Computed values

## interfacial Mg in the Cu(111)/TaN(111) coincidence cell (rocksalt TaN terminated by Ta), one solute atom per 0.72 nm², matched at 13:9 surface cells, rotated by 13.9°, TaN strained by -2.3% and -2.3%
DFT (r2SCAN) results
remark: not checked against measurements; an idealized interface, with no sites tried inside the TaN; the partner has distorted; the conductor would break within itself first
ΔE_seg (free surface) for a solute moving from a bulk Cu substitutional site onto the Cu fracture surface, negative if bound: -0.60 eV